Calculated properties

| formula | case | functional | remark | C_Q(¹⁷O) [MHz] | EFG asymmetry parameter η |
|---|---|---|---|---|---|
| InGaZnO₄ with an amorphous structure | O atom (bonded to 1 In and 2 Ga at 1.88 to 2.21 Å), defect-free, quenched sample 1 | r²SCAN | such values missed their lab check; a learned potential made the glass | 5.72 | 0.11 |